Computed values

r²SCAN+SOC gives MgLaPdSi2 [I-4m2] a density of states N(E) averaged over approximately EF ± 0.4 eV of 0.253 states/eV per atom.
HSE06 predicts that Pd6InSb [I4/mmm] has a density of states N(E) averaged over approximately EF ± 0.4 eV of 0.337 states/eV per atom.
PBEsol gives a thin film exposing the (10-10) face of Ti4Ir3 (approx. thickness 13 Å, Zr instead of the outermost Ti) a density of states N(E) averaged over approximately EF ± 0.2 eV of 0.807 states/eV per atom.
HSE06 predicts that a neutral Ga-on-Pt antisite (site 1 of 3) in Ca2MnPt4Ga3 [P-4m2] (30-atom cell) has a density of states N(E) averaged over approximately EF ± 0.4 eV of 0.355 states/eV per atom, a spin polarization near the Fermi level of -4.34 %, a total spin moment per cell of 13.83 μ_B and a largest atomic spin magnetic moment of 4.344 μ_B.
PBE0 gives Au substituting for Zn (site 3 of 3) in ScZn3InO6 [R3m] (1 in 9) a theoretical width of the largest electronic gap close to EF of 2.453 eV, a theoretical HOMO-LUMO gap of 2.453 eV, a total spin moment per cell of 1 μ_B and a largest atomic spin magnetic moment of 0.501 μ_B.
r²SCAN+D3(BJ) gives the (110) surface of BaGa2Al4 [Cmmm] (8.6 Å film) an electron work function of 3.92 eV.
HSE06 gives Al3B2P4As [Cm] (remark: doubtful) a me* of 0.32 m₀.
MACE-MPA-0 (machine-learned potential) gives a neutral missing Co atom in Ti3CoPd2 [P4/mmm] (24-site supercell, all Δμ = 0 relative to the elemental phases) a defect formation energy of 1.83 eV.